Calculated properties

At the SOGGA11 level, lutetium orthotantalate (LuTaO4) in C2/m (remark: doubtful) shows a direction-averaged hole mass m_h (harmonic mean) of 4.284 m₀.

At the MGGAC level, ordered Mg0.5Cd0.25Zn0.25O in P-42m shows a direction-averaged hole mass m_h (harmonic mean) of 0.927 m₀.

According to PBEsol+D3(BJ), CsCdP in P63/mmc has a direction-averaged hole mass m_h (harmonic mean) of 0.108 m₀, a Hill-averaged shear modulus G_H of 22.62 GPa, a VRH Young's modulus of 56.14 GPa, a single-crystal elastic constant C11 of 91.47 GPa and a single-crystal elastic constant C12 of 35.40 GPa.

According to HSE, Y2ScInN4 in P4/mmm (remark: doubtful) has a direction-averaged hole mass m_h (harmonic mean) of 0.515 m₀.

At the HLE16 level, Cd1 Pb3 Se1 Te3 in Amm2 shows a direction-averaged hole mass m_h (harmonic mean) of 0.256 m₀.

At the r2SCAN+SOC level, Li2 S2 Si1 Te2 Zn1 in C2 (remark: doubtful) shows a direction-averaged hole mass m_h (harmonic mean) of 1.339 m₀.

According to r2SCAN+D3(BJ)-ATM+SOC, CsKRb2Mg4As4 in I4mm has a direction-averaged hole mass m_h (harmonic mean) of 0.660 m₀.

According to GGA-PBEsol, Cl2 O2 Sr2 Zn1 in C2/m has a direction-averaged hole mass m_h (harmonic mean) of 2.147 m₀, a Hill-averaged shear modulus G_H of 19.54 GPa, a VRH Young's modulus of 51.63 GPa, a ν_VRH of 0.321 and a speed of sound (longitudinal, polycrystalline) of 4.244 km s⁻¹.

At the GGA-PBEsol level, strontium carbonate (SrCO3) in Imm2 (remark: doubtful) shows a direction-averaged hole mass m_h (harmonic mean) of 3.542 m₀.

According to GGA-PBEsol, Ca2 In4 O3 S5 in Cm has a direction-averaged hole mass m_h (harmonic mean) of 0.709 m₀, a Hill-averaged shear modulus G_H of 30.82 GPa, a VRH Young's modulus of 81.40 GPa, a highest phonon frequency at q = 0 for the cell used in the calculation of 471.2 cm^-1, a ν_VRH of 0.320 and a speed of sound (longitudinal, polycrystalline) of 5.015 km s⁻¹.

According to GGA-PBEsol, Cd2Sn2S3Se in Cm (remark: doubtful) has a direction-averaged hole mass m_h (harmonic mean) of 0.356 m₀.

At the GGA-PBEsol level, MgCdZn4Se4STe in P1 shows a direction-averaged hole mass m_h (harmonic mean) of 0.296 m₀, a Hill-averaged shear modulus G_H of 21.97 GPa, a VRH Young's modulus of 58.51 GPa, a highest phonon frequency at q = 0 for the cell used in the calculation of 338.4 cm^-1, an alloy formation enthalpy from the P1 parent compounds Mg2Zn4Se4STe and Cd2Zn4Se4STe of 3.544 meV/atom and a ν_VRH of 0.332.

According to rev-vdW-DF2, HfTi2Fe3Al6 in Imm2 (remark: doubtful) has a direction-averaged hole mass m_h (harmonic mean) of 0.814 m₀.

At the r²SCAN level, BaSr3CaO5 in Cm (remark: doubtful) shows a direction-averaged hole mass m_h (harmonic mean) of 1.812 m₀.

At the WC level, strontium fluorotitanate (SrTiF6) in Fm-3m (remark: doubtful) shows a direction-averaged hole mass m_h (harmonic mean) of 6.375 m₀.

At the WC level, Ag2 Lu1 Se6 Sr2 Y1 in Cm shows a direction-averaged hole mass m_h (harmonic mean) of 0.335 m₀.

According to optB88-vdW, B1 Br1 O3 Pb2 in P321 has a direction-averaged hole mass m_h (harmonic mean) of 1.087 m₀.

At the mBJ level, O4 Sc2 Zn1 in Fd-3m shows a direction-averaged hole mass m_h (harmonic mean) of 1.299 m₀.

According to rVV10, ordered In0.5Ga0.5S0.75Te0.25 in Cm has a direction-averaged hole mass m_h (harmonic mean) of 0.240 m₀, a Hill-averaged shear modulus G_H of 16.10 GPa, a VRH Young's modulus of 41.03 GPa, a highest phonon frequency at q = 0 for the cell used in the calculation of 304.1 cm^-1 and a ν_VRH of 0.275.

According to MS-B86bl, Bi1 Mg2 Sb1 Sr1 in P3m1 has a direction-averaged hole mass m_h (harmonic mean) of 0.178 m₀.

According to HSE06+D3(BJ), As4 Cl4 S3 Se1 in Cm has a direction-averaged hole mass m_h (harmonic mean) of 1.253 m₀ and a highest phonon frequency at q = 0 for the cell used in the calculation of 392.1 cm^-1.

According to GGA-PBEsol, ordered AuAlS0.5Se1.5 in C2 (remark: doubtful) has a direction-averaged hole mass m_h (harmonic mean) of 0.902 m₀.

At the r²SCAN level, Ba2 O6 Sc1 Ta1 in Amm2 (remark: doubtful) shows a direction-averaged hole mass m_h (harmonic mean) of 1.676 m₀.

At the BLYP level, Br4 Cl1 In3 Na2 in C2/m shows a direction-averaged hole mass m_h (harmonic mean) of 1.065 m₀ and an alloy formation enthalpy from the C2/m parent compounds Na2In3Br5 and Na2In3Cl5 of 4.377 meV/atom.

At the PBEsol+D3 level, ordered Al2Se0.5S2.5 in Cm (remark: doubtful) shows a direction-averaged hole mass m_h (harmonic mean) of 0.540 m₀.

According to r²SCAN, LaRhTe in F-43m has a direction-averaged hole mass m_h (harmonic mean) of 0.220 m₀.

At the rVV10 level, Hf2PtS4Se2 in P3m1 shows a direction-averaged hole mass m_h (harmonic mean) of 1.491 m₀.

At the r²SCAN level, AgZn2AlO4 in I-42m shows a direction-averaged hole mass m_h (harmonic mean) of 2.214 m₀.

According to HSE, strontium hexafluorozirconate (SrZrF6) in Fm-3m (remark: doubtful) has a direction-averaged hole mass m_h (harmonic mean) of 5.963 m₀.

At the r²SCAN level, YAgS2 in P3m1 shows a direction-averaged hole mass m_h (harmonic mean) of 0.998 m₀.

According to GGA-PBEsol, Bi2 In3 O14 Y3 in C2 (remark: doubtful) has a direction-averaged hole mass m_h (harmonic mean) of 1.913 m₀.

At the N12 level, ordered AlP0.5As0.25Sb0.25 in Amm2 shows a direction-averaged hole mass m_h (harmonic mean) of 0.270 m₀, a Hill-averaged shear modulus G_H of 42.99 GPa, a VRH Young's modulus of 108.4 GPa, a ν_VRH of 0.261 and a H_V (empirical estimate) of 6.491 GPa.